ωB97M-V//ωB97X-D3(BJ) gives gaseous WSCl2 (name: dichlorosulfidotungsten) (remark: a ground state's spin is unsure) a W 5d contribution to the orbital from which the electron is removed in vertical ionisation of 73 %, a Cl 3p contribution to the orbital from which the electron is removed in vertical ionisation of 25 % and an RMS radius of the orbital vacated by vertical ionization of 1.6 Å.
optB88-vdW//r2SCAN+rVV10 gives the reaction N-H* + Mo(NtBu)2(NMe2)2 → N-Mo(NtBu)2(NMe2)* + HNMe2 (Mo(NtBu)2(NMe2)2 = bis(tert-butylimido)bis(dimethylamido)molybdenum) at a full inhibitor layer of acetic acid (bound by AcOH + NH2* → C2H3O2* + NH3; 4.3 per nm²) on amorphous Si₃N₄, surface groups: 4.3 NH₂/nm² + 4.3 NH/nm² (lateral cell area: 1.16 nm²) (remark: not checked against measurements; an unconfirmed saddle; its edge-sharing tetrahedra may be unusually reactive; one patch of a glass that a learned potential made; the slab has a lower form) a ΔETS (vs. separated reactants) of 0.94 eV and a ΔE‡ shift of the TS level by the inhibitor (inhibited − uninhibited, best site on each) of 1.51 eV.
HSE predicts that interstitial O near the a-Al₂O₃/a-InGa₃Zn₂O₈ interface (1.2 Å into the amorphous Al2O3 from interface 2, bonded to 1 Ga + 1 O + 1 Zn at charge +2, bonded to 2 Al + 1 Zn at charge -2) (remark: one site in one model; the glass itself may hold the carrier; its depth differs with its charge; this method missed its lab check; includes rebonding) has a ΔQ (+2/+1) of 7.5 amu^½ Å.
r2SCAN with semicore states gives an In atom (bonded to 5 O at 2.05 to 2.23 Å) in amorphous InGaZnO4 (defect-free, quenched sample 3) (remark: such values missed their lab check, which had only other elements; a learned potential made the glass) a ¹¹⁵In quadrupolar coupling constant C_Q of 340 MHz.
r2SCAN+rVV10 predicts that one H2O molecule in a-Si₂N₂O (at rest in the lowest-energy site of one cell, centered 2.37 Å from the nearest atom of the pristine glass, shortest contact H–O 1.72 Å) (remark: a learned potential made the glass; for the intact gas, which may also react with the glass) has a net AIM charge on the molecule of -0.02 e, a greatest distance between bonded atoms of the molecule of 0.991 Å, a maximum atomic displacement of the glass of 0.15 Å and a strain energy stored in the glass of 0.48 eV.
rev-vdW-DF2 predicts that the reaction Al(N(CH3)2)(CH3)* → Al(N(CH3)2)* + CH3* on Al-terminated Al3Ta(110) (remark: this method missed its lab check) has an ETS − EIS, with the adsorbed reactant as initial state of 1.05 eV.
r²SCAN gives dissolved Ge in TiSi₂ (space group Fddd, No. 70) (chemical-potential range limited by precipitation of the pure elements or by vacancies forming spontaneously, without other compounds as competing phases) (remark: not checked against measurements) an equilibrium Ea for interstitial diffusion from the ground-state site, Ti-rich of 3.78 eV and an equilibrium Ea for interstitial diffusion from the ground-state site, Si-rich of 2.98 eV.
r2SCAN+rVV10 predicts that the reaction Si-O + HF → Si-F + H-O of one molecule with one Si-O bond in organosilicate glass (SiCOH) with CH3/Si = 2/3 (Si₂₇C₁₈O₄₅H₅₄ model) (post-reaction configuration for one bond chosen for a low-lying saddle point, originally 1.63 Å long, with target Si attached to 3 O and 1 C and departing O to 2 Si at 134° relative to the bond) (remark: the glass is a bond-switching model) has a distance of the departing oxygen atom from the attacked silicon atom of 3.28 Å, a Si–F distance (attacked atom to the molecule's F) of 1.60 Å, a distance between the F of the molecule and the transferred H of 2.97 Å and a distance between the leaving O and the transferred H of 0.97 Å.
r2SCAN + Landauer transport predicts that the (21-33) twin boundary in hcp Ru (remark: this method missed its lab check) has a RA product of 0.626 fΩ m², a mean probability of electron backscattering at the interface of 51.1 % and an area-normalized Landauer conductance of 0.8160 ×10¹⁵ S/m².
harmonic transition-state theory on RPBE//rev-vdW-DF2 gives the elementary step Al(C₂H₅)₃* + NiCl₂* → Al(C₂H₅)₃Cl* + NiCl* on Al/Ni-terminated NiAl(110) (remark: the saddle is only one stage's, and another may be higher; DFT didn't follow the whole path) a log10 k_fwd (s⁻¹ per site, unit coverages) at 200 °C of 7.9, a log10 k_fwd (s⁻¹ per site, unit coverages) at 300 °C of 9.0, a log10 k_fwd (s⁻¹ per site, unit coverages) at 400 °C of 9.8 and a log₁₀(k_−1/s⁻¹), reverse step, per site with θ = 1 for each reacting adsorbate, T = 300 °C of 10.3.
scalar-relativistic LDA gives an isolated system of one neutral chlorine atom and one neutral copper atom (lowest state found, impact parameter b = 0, vs. Ecm) (remark: not checked against measurements) a closest-approach distance at 1 eV of 1.488 Å, a closest-approach distance at 3 eV of 1.435 Å, a closest-approach distance at 10 eV of 1.311 Å, a closest-approach distance at 30 eV of 1.129 Å, a closest-approach distance at 100 eV of 0.889 Å and a closest-approach distance at 300 eV of 0.689 Å.
PBEsol ΔSCF on r2SCAN geometries predicts that C on Al's site next to Si on Al's site in alpha-Al2O3 (space group R-3c) (charge +2, atom: Si with 6 O at 1.78 to 1.86 Å, part of the defect) (remark: such values missed their lab check; the frozen core may make Si's shifts 10 to 20% too large) has a Si 2p binding energy minus that of silicon substituting for aluminum in charge state +1 of -0.25 eV.
HSE predicts that HfO₂ (polar orthorhombic, No. 29) doped with La and Nb on 6.25% and 6.25% of the cation sites respectively (zero pressure, one Hf₂₈La₂Nb₂O₆₄ SQS) has a mean static relative permittivity at constant strain of 23.5, a low-frequency dielectric constant along [100], the long axis, at constant strain of 20.2, a static relative permittivity εr along the b axis at constant strain of 25.9 and a static dielectric tensor component ε33 at fixed strain, with 3 along the polar axis c of 24.5.
HSE06 on r2SCAN+rVV10 geometries gives polar orthorhombic (Pca21) ZrO2 with Ca on 3.12% of the cation sites and compensating vacancies on 1.56% of the O sites (clamped to the polar phase's (001) plane at +3% biaxial strain, in its own lowest orientation, one quasi-random Zr31CaO63 cell) (remark: not checked against measurements) a computed VBM–CBM gap (counting any defect levels) of 5.1 eV.
r²SCAN gives Cu at the Σ3 (112)[1-10] symmetric tilt grain boundary in fcc Ir (1.38 solute atoms per nm²) (remark: this method missed its lab check) an E_seg at the most stable site (reference: most stable site in bulk Ir, negative = bound) of -0.22 eV.
transition-state theory on r2SCAN+rVV10 gives the reaction O-H* + MoOF4 → O-MoOF3* + HF on O-terminated TiN(111) with 1 ML O on the sites of the next N layer and H on 1/3 of the O atoms (0.93 nm² surface unit cell, gas-phase pressure of 10 Pa) (remark: not checked against measurements; with estimated vibrations) a −kB d ln k_des/d(1/T) of the gaseous product at 250 °C of 0.58 eV, a log10 of the pre-exponential factor for product desorption in s⁻¹ at 250 °C of 16.2 and a log10 of the desorption rate constant of the gaseous product in s⁻¹ at 250 °C of 10.6.
rev-vdW-DF2 predicts that the elementary step CHNH₂* → CNH₂* + H* at the Al/Co-terminated (110) surface of CoAl (remark: not checked against measurements) has a ΔEr (each adsorbed species calculated separately) of -1.00 eV.
r2SCAN ΔSCF predicts that an O atom (of a hydroxyl; neighbours Zn at 1.98 Å (which has 5 O), Zn at 2.05 Å (4 O), In at 2.33 Å (6 O); H at 1.002 Å; 1.0 Å from the defect) at interstitial H (charge +1; as a hydroxyl; nearest metals Zn at 2.2 Å, Zn at 2.4 Å, Zn at 2.5 Å, Ga at 2.5 Å and In at 2.7 Å) in a-In–Ga–Zn–O with cation ratio In:Ga:Zn = 1:1:2 (remark: a learned potential made the glass; without the cell's charged background, about 0.2 eV higher per unit of positive charge) has an O 1s core-level binding energy shift relative to the O average in the defect-free film of 1.36 eV.
HISS gives substitutional F on the O site in amorphous In-Ga-O (In:Ga = 1:2) (at an O site with original Ga–O bond lengths of 1.87, 1.88 and 2.04 Å) (remark: a learned potential made the glass; not checked against measurements; one site in one model) an Ec − ε(-1/+1) of -0.37 eV.
r²SCAN gives slip by 1/6[11-2] on (111) in GaP (space group F4̄3m, No. 216) (slip between the narrowly spaced planes (glide set), biaxial in-plane strain of +2%) (remark: not checked against measurements) an unstable stacking fault energy γ_usf with relaxation only normal to the slip plane of 1317 mJ/m², a position of the unstable stacking fault as a fraction of the slip vector (normal relaxation only) of 0.5, a peak restoring shear stress from the GSFE curve, normal-only relaxation of 19.01 GPa and a generalized stacking fault energy (GSFE) at the end of the slip path, relaxed only normal to the fault plane of 62.5 mJ/m².
LAK + Landauer transport predicts that the Si-terminated fluorite CoSi2(111) / one sheet of h-BN / Si-terminated fluorite CoSi2(111) junction (listed from the bottom up, matched at 4:9:4 surface cells, close-packed rows parallel, the two leads twinned, taking the sheet's zigzag rows) (remark: the same calculation in r2SCAN missed its lab check on sharp joins of pure metals; an idealized interface) has a RA product of 38.9 fΩ m², a mean probability of electron backscattering at the interface of 97.0 % and an area-normalized Landauer conductance of 0.02495 ×10¹⁵ S/m².
r²SCAN predicts that an O atom (bonded to 2 In and 1 Ga at 1.86 to 2.13 Å) in a-In–Ga–Zn–O with cation ratio In:Ga:Zn = 2:1:1 (defect-free, melt-quenched sample 5) (remark: such values missed their lab check; a learned potential made the glass) has a ¹⁷O C_Q of 5.22 MHz and an electric field gradient asymmetry parameter of 0.67.
HSE06-D3//r2SCAN+rVV10 predicts that RuO₄ precursor or reactant on a fluorinated monoclinic ZrO₂(1̄11) surface with 18.0 fluorine atoms per nm² (non-dissociative adsorption, θ = 0.75 nm⁻²) (remark: not checked against measurements; the surface is metastable, as it has a lower form) has an adsorption energy E_ads (negative = exothermic) of -0.70 eV.
r2SCAN on r2SCAN+rVV10 geometries gives a freestanding HfO₂ membrane with (111) faces and 8 cation layers, derived from the polar oIII polymorph (Pca2_1) (polar axis along c, 4 O per surface replaced by 2 F each, per 45 Å² cell) (remark: not checked against measurements) a parent bulk phase energy with the monoclinic (P21/c) bulk set to zero of 61.7 meV per cation and a vacuum-level shift on going from the negatively to the positively polarised face of -2.36 eV.
TASK predicts that W replacing Ga, plus added H, near the interface of an amorphous Al₂O₃ layer on amorphous InGaZnO₄ (distance from interface 1 into the amorphous InGaZnO₄: 0.5 Å) (remark: one site in one model; a metastable level in HSE06; the glass itself may hold the carrier; the passivant doesn't stay bonded at the defect; includes a wider rearrangement of the stack; the same calculation in HSE06 missed its lab check) has a Fermi level above the amorphous InGaZnO₄ VBM at which charge states +3 and +2 have equal formation energy of 0.60 eV.
r²SCAN predicts that an O atom (bonded to 2 In and 2 Zn; 3.13 Å from the defect) at an O vacancy (charge +2; the missing O was bonded to 4 In; nearest metals In at 2.2 Å, In at 2.5 Å, In at 2.6 Å, In at 2.6 Å and Zn at 2.9 Å) in amorphous indium-zinc oxide (1:3 In:Zn) (remark: not checked against measurements; a learned potential made the glass; without the cell's charged background, about 0.2 eV higher per unit of positive charge; with the core hole its sign may differ) has an O 1s binding energy shift without final-state effects, relative to the O average in the defect-free film of 0.16 eV and an initial-state O 1s core-level binding energy shift relative to the same atom in the defect-free structure of 0.25 eV.
r²SCAN gives La₂O₃ (space group P3̄m1, No. 164) (A-type structure, in tension along [10-10], other stresses relaxed) a transverse strain ε⊥ orthogonal to [1̄21̄0] and the load under an applied tensile strain of 1% of -0.2 %, a transverse strain ε⊥ orthogonal to [1̄21̄0] and the load under an applied tensile strain of 2.5% of -0.5 %, a transverse strain ε⊥ orthogonal to [1̄21̄0] and the load under an applied tensile strain of 5% of -0.8 %, a transverse strain ε⊥ orthogonal to [1̄21̄0] and the load under an applied tensile strain of 7.5% of -1.0 %, a transverse strain ε⊥ orthogonal to [1̄21̄0] and the load under an applied tensile strain of 10% of -1.2 % and a transverse strain ε⊥ orthogonal to [1̄21̄0] and the load under an applied tensile strain of 12.5% of -1.3 %.
r2SCAN+rVV10 with PBEsol's Born charges and ε∞ predicts that Mg-doped rutile TiO₂ with 1 Mg replacing Ti and 1 O vacancy per 8 formula units (most stable configuration found, (001)-oriented film, +2% in-plane biaxial strain, Cm symmetry, axes of the ideal rutile cell, a ≤ b, monodomain, fixed strain, 0 K) (remark: this method missed its lab check; functionals disagree on whether it's polar; the cell is polar, so this may be a frozen ferroelectric's response; undoped rutile TiO2 comes out much too soft) has a large-signal out-of-plane permittivity over ±1 MV/cm of 109, an electric-field-induced polarisation at 1 MV/cm along the stiffer of the two film-normal directions of 8.18 μC/cm² and an out-of-plane energy storage density at 1 MV/cm (stiffer polarity) of 3.82 J/cm³.
r2SCAN+rVV10//rev-vdW-DF2 predicts that CH₃N/MoSi₂(101̄1) (hexagonal phase, Si termination) (remark: the same calculation in rev-vdW-DF2 missed its lab check) has a formation energy relative to CH₄(g), NH₃(g) and H₂(g) of 0.30 eV.
PBE0-D3(BJ)/SMD//B3LYP-D4 with 12 explicit outer waters predicts that the proton dissociation step [V(OH)(H₂O)₅]^2+ <=> [V(OH)₂(H₂O)₄]^+ + H^+ in water (remark: the same calculation in ωB97M-V/SMD missed its lab check; the method's mean absolute error on like measurements is 2.2 log units) has a pKa value at 25 °C of 2.6.
HSE06 ΔSCF on r2SCAN geometries gives a hydroxyl's O at interstitial H (charge -1; with two electrons trapped on metals) in a-In–Ga–Zn–O with cation ratio In:Ga:Zn = 1:2:1 (remark: a learned potential made the glass; some sites may ionize in a larger cell; most sites include a lasting rearrangement of the glass; most sites are probably less stable than at charge +1) a 1σ spread of the O 1s core-level binding-energy shift over 16 sites of 0.59 eV.
r2SCAN with HSE06 band edges + a hydrogenic model with r2SCAN's band mass gives substitutional Bi (Bi_Ge) in Ge-I (at the chemical-potential limit giving the lowest formation energy, Δμ(Bi) = 0 eV, Δμ(Ge) = 0 eV (elemental references)) (remark: an unsure finite-size correction; not checked against measurements) a formation energy E_f of the defect with charge 0 for a Fermi level at the top of the valence band of 1.65 eV.